First-principles data

formula  space group  system  method  remark  calculated min. direct gap [eV]
ZnMg2Se2Te  I-4m2  [100], [001] shear strain component = +3.38%  RS-DDH  doubtful: differences from other cells or methods may come from unequal k-meshes, smearings or other settings  2.784